First-principles data

Zn2SnO4 (P4122) with 12.5% of the Zn sites occupied by Ti (3.1×10²¹ cm⁻³), periodic supercell, dopant charge state q = 0, site next to 6 O, undoped r2SCAN cell parameters, SOC not included
functional: HSE06 on r2SCAN geometries
remark: not checked against measurements; the valence band edge is ill-defined
calculated centroid of the majority-spin Ti d-derived in-gap level, measured from the valence band maximum: 2.41 eV
calculated E_min(Ti d, majority spin, gap) − E_VBM: 2.25 eV
calculated top of the majority-spin Ti d level in the gap above the valence band edge: 2.51 eV
filling of the majority-spin Ti d level in the gap: 100 %
titanium share of the majority-spin Ti d band in the band gap: 86 %